TiSn2SiO8 [P3m1] by PBEsol (remark: doubtful: the cell and its end members may not have kept one structure) → energy of mixing from TiSi3O8 and TiSn3O8 in the P3m1 structure 8.132 meV/atom
TiSnSi2O8 [P3m1, no. 156] by PBE+U (remark: doubtful: the cell and its end members may not have kept one structure) → energy of mixing from TiSi3O8 and TiSn3O8 in the P3m1 structure 4.510 meV/atom